Computed values

| compound | space group | method | heat of formation [eV atom⁻¹] |
|---|---|---|---|
| V2TiC | Cmmm, no. 65 | r2SCAN | -0.43 |